Calculated properties

rhombohedral Mo4Ge3Sn (R3m, #160) by PET-MAD-S 1.6 (machine-learned potential) -> elastic constant C44 36.91 GPa, Poisson's ratio (Hill average) 0.378, longitudinal speed of sound in a polycrystal 4.518 km/s, transverse speed of sound in a polycrystal 2.004 km/s, elastic Debye temperature 258.0 K